formula; system; functional; remark; result
the gas-phase abstraction SiH2Cl2 + SiCl3 → SiH2Cl + SiCl4; -; CCSD(T)//ωB97X-D3(BJ); the same calculation in ωB97M-V missed its lab check on activation energies; enthalpic barrier at 298 K from infinitely separated reactants along the doublet reaction path 80.4 kJ/mol
the gas-phase reaction WCl6 + HF → WFCl5 + HCl; -; CCSD(T)//PBE0-D3(BJ); "not checked against measurements; the barrier from the reactants' complex may be much higher"; single-step enthalpy barrier at 298 K from separated reactants 90.6 kJ/mol
ligand redistribution SiCl4(g) + Al(CH3)3(g) → SiCl3CH3(g) + Al(CH3)2Cl(g); -; ωB97M-V//ωB97X-D3(BJ); not checked against measurements; activation enthalpy at 298 K relative to the separated reactants on the singlet surface 71.3 kJ/mol
gas-phase reaction of NbCl5 with HN(CH3)2 to form Nb(N(CH3)2)Cl4 by proton transfer and HCl elimination; -; ωB97M-V//ωB97X-D3(BJ); this method missed its lab check on activation energies; activation enthalpy at 298 K relative to the separated reactants on the singlet surface 31.8 kJ/mol
the gas-phase reaction TiCl4 + Si(CH3)(OSiH3)3 → Ti(CH3)Cl3 + SiCl(OSiH3)3; "second reactant: a molecular model of a methyl; surface modeled: a low-k organosilicate"; ωB97M-V//ωB97X-D3(BJ); "not checked against measurements; another of the model's groups binds in the highest saddle, which may lie too low"; activation enthalpy at 298 K relative to the separated reactants on the singlet surface 156.5 kJ/mol
gas-phase reaction Hf(CH3)2Cp2 → Hf(CH2)Cp2 + CH4; -; ωB97M(2)//PBE0-D3(BJ); the same calculation in ωB97M-V missed its lab check on main-group barriers; enthalpy of activation at 298 K for a single step 173.6 kJ/mol
the gas-phase reaction SiEt4 + HF → SiEt3F + C2H6; -; PBE0-D3(BJ); "not checked against measurements; the barrier from the reactants' complex may be much higher"; "single-step enthalpy barrier at 298 K from separated reactants 140.9 kJ/mol; activation entropy at 298 K and 1 bar for a single step, relative to separated reactants -141 J/(mol K)"
ligand redistribution CrO2Cl2(g) + AlH3(g) → CrH(O)2Cl(g) + AlH2Cl(g); -; PBE0-D3(BJ)//ωB97X-D3(BJ); not checked against measurements; activation enthalpy at 298 K relative to the separated reactants on the singlet surface -20.7 kJ/mol
gas-phase reaction AlCl2(NEtMe) → AlHCl2 + MeN=CHMe; -; ωB97M(2)//PBE0-D3(BJ); "not checked against measurements; the saddle lies below the separated products"; ΔH‡ (298 K), one step 147.3 kJ/mol
the gas-phase oxidative addition Ru(C6H6) + CH3OH → RuH(C6H6)(CH3O); -; CCSD(T)//ωB97X-D3(BJ) (ωB97X-V for some structures); "the same calculation in ωB97M-V missed its lab check on activation energies; its basis overbinds saddles with such heavy atoms, so the barrier is probably too low"; activation enthalpy at 298 K relative to the separated reactants on the singlet surface -26.5 kJ/mol
gas-phase reaction GeH3(SMe) → GeH2 + MeSH; -; r2SCAN-D4//PBE0-D3(BJ); "not checked against measurements; the saddle lies below the separated products"; ΔH‡ (298 K), one step 176.6 kJ/mol
gas-phase reaction BiBr3 + H2O → BiBr2(OH) + HBr; -; ωB97M-V; "not checked against measurements; the saddle lies below the separated products; the barrier from the reactants' complex may be much higher"; "single-step enthalpy barrier at 298 K from separated reactants 54.6 kJ/mol; single-step Gibbs energy of the transition state relative to separated reactants at 298 K and 1 bar 96 kJ/mol; single-step Gibbs energy of the transition state relative to separated reactants at 500 K and 1 bar 125 kJ/mol; single-step Gibbs energy of the transition state relative to separated reactants at 700 K and 1 bar 153 kJ/mol; activation entropy at 298 K and 1 bar for a single step, relative to separated reactants -137 J/(mol K)"
gas-phase reaction WF6 + Si(OSiH3)3 → WF5 + SiF(OSiH3)3; "second reactant: a molecular model of an E′ centre, which is a threefold Si with an unpaired electron; surface modeled: silica"; r2SCAN-D4//ωB97X-D3(BJ); "not checked against measurements; strong spin-orbit coupling is left out"; enthalpic barrier at 298 K from infinitely separated reactants along the doublet reaction path -20.1 kJ/mol
gas-phase reaction Zr(NMe2)3(NEtMe) → Zr(NHMe)(NMe2)3 + C2H4; -; CCSD(T)//PBE0-D3(BJ); not checked against measurements; ΔH‡ (298 K), one step 272.0 kJ/mol
the gas-phase reaction Al(CH3CH(CH2)CH3)2(N(CH3)2) → Al(CH3CH(CH2)CH2)(CH3CH(CH2)CH3) + HN(CH3)2; -; CCSD(T)//PBE0-D3(BJ); "the same calculation in ωB97M-V missed its lab check on main-group barriers; the saddle lies below the separated products"; enthalpy of activation at 298 K for a single step 169.0 kJ/mol
the gas-phase reaction CH3C(O)OH + SiF(OSiH3)3 → HF + Si(OSiH3)3(OC(O)(CH3)); "second reactant: a molecular model of a fluoride; surface modeled: silica"; PBE0-D3(BJ)//ωB97X-D3(BJ); not checked against measurements; activation enthalpy at 298 K relative to the separated reactants on the singlet surface 44.0 kJ/mol
gas-phase reaction Ti(OMe)4 + SiH4 → TiH(OMe)3 + SiH3(OMe); -; ωB97M(2)//PBE0-D3(BJ); "not checked against measurements; the saddle lies below the separated products; a lower saddle may have been missed"; single-step enthalpy barrier at 298 K from separated reactants 46.5 kJ/mol
gas-phase reaction AlHBr2 → AlBr + HBr; -; rev-vdW-DF2//PBE0-D3(BJ); the same calculation in ωB97M-V missed its lab check on main-group barriers; enthalpy of activation at 298 K for a single step 221.2 kJ/mol
gas-phase reaction SnH2 → Sn + H2; -; CCSD(T)//ωB97M-V; "not checked against measurements; the products need a change of spin"; ΔH‡ (298 K), one step 128.3 kJ/mol
gas-phase reaction Al(CH3CH(CH3)O)(CH3)2 + cyclo[OSiH2OSiH2] → Al(OSiH2OSiH2CH3)(CH3CH(CH3)O)(CH3); "second reactant: a molecular model of a siloxane ring of two Si; surface modeled: silica"; PW6B95-D3(BJ)//ωB97X-D3(BJ); not checked against measurements; activation enthalpy at 298 K relative to the separated reactants on the singlet surface -58.9 kJ/mol
gas-phase reaction Zr(MeCp)(OtBu)3 → Zr(MeCp)(OH)(OtBu)2 + Me2C=CH2; -; PBE0-D3(BJ); not checked against measurements; "ΔH‡ (298 K), one step 241.8 kJ/mol; activation entropy ΔS‡ at T = 298 K and p = 1 bar for a single step -5 J/(mol K)"
gas-phase reaction Mg(OiPr)2 → Mg(OH)(OiPr) + propene; -; CCSD(T)//PBE0-D3(BJ); not checked against measurements; ΔH‡ (298 K), one step 263.6 kJ/mol
the gas-phase reaction AlMe2Cl + HF → AlMeFCl + CH4; -; PBE0-D3(BJ); "not checked against measurements; the reactants first form a complex; the barrier from the reactants' complex may be much higher"; "single-step enthalpy barrier at 298 K from separated reactants -27.0 kJ/mol; activation entropy at 298 K and 1 bar for a single step, relative to separated reactants -143 J/(mol K)"
ligand redistribution NbF5(g) + BCl3(g) → NbClF4(g) + BCl2F(g); -; PBE0-D3(BJ)//ωB97X-D3(BJ); not checked against measurements; activation enthalpy at 298 K relative to the separated reactants on the singlet surface 1.7 kJ/mol